DFT results

crystal & symmetry & system & method & remark & result & experimental value \\
\hline
β-Ga2O3 & C2/m & (100) surface, 11.9 Å film & PBE0@PBE & - & calculated band gap 4.71 eV & bulk Ga2O3 (β, C2/m): optical gap 4.7 eV (single crystal, (100) face, UV transmission) \\
clinoenstatite-type MgGeO$_{3}$ & - & (001) surface, 10.3 Å slab & PBE+D3(BJ) & - & electron affinity 4.72 eV & - \\
ScGe$_{2}$SbSe$_{5}$ & - & 2D sheet & PBEsol & doubtful & electron affinity 4.15 eV & - \\
BeCd4Se2Te3 & Cm & (010) surface, 6.5 Å film & PBEsol & - & ionization energy 5.49 eV & - \\
Bi$_{2}$Te$_{3}$ & R$\bar{3}$m & 2D sheet, 1 ML & PET-OMAD-S+D3(BJ) (machine-learned potential) & - & cleavage energy 0.71 J/m2 & - \\
hexagonal YSi$_{2}$ & - & - & PBE & - & density of states within about 0.2 eV of the Fermi level 0.617 states/eV per atom & - \\
Sc$_{3}$In$_{2}$N$_{5}$ & I4/mmm & - & PBEsol & - & shear modulus (Hill average) 129.5 GPa; Young's modulus (Hill average) 318.9 GPa; elastic constant C11 388.9 GPa; elastic constant C12 84.02 GPa; elastic constant C13 126.3 GPa & - \\
rock-salt LiH & - & (110) surface, 18.3 Å slab & LAK & doubtful: it includes the strain energy of another functional's geometry & surface energy 0.77 J/m2 & - \\
RuNbO$_{4}$ & Cmmm & (010) surface, 9.9 Å slab & PBE & - & density of states within about 0.2 eV of the Fermi level 0.725 states/eV per atom & - \\
BaSrScTaO6 & F-43m & Hf substituting for Sc, 1 in 4 & PBEsol & - & lattice constant a 8.157 Å; mean distance from the doped site to its 6 nearest neighbours 2.070 Å; change in volume per atom 0.496 % & - \\
Pt$_{3}$NiS$_{4}$ & Pmmm & - & PBE & doubtful & shear modulus (Hill average) 32.35 GPa; Young's modulus (Hill average) 89.13 GPa; Poisson's ratio (Hill average) 0.378; longitudinal speed of sound in a polycrystal 4.337 km/s; transverse speed of sound in a polycrystal 1.923 km/s; elastic Debye temperature 245.1 K & - \\
Si$_{3}$C & Imm2 & (110) surface, 12.9 Å slab & r2SCAN & - & mean distance to the nearest neighbour 1.887 Å; distance between the film's outermost nuclei 12.25 Å; shortest distance between two atoms 1.776 Å & - \\